| formula | symmetry | functional | volume [Å³ per atom] |
|---|---|---|---|
| ordered Nb0.5Ta0.5W | No. 10 | DFT (PBE) | 17.0 |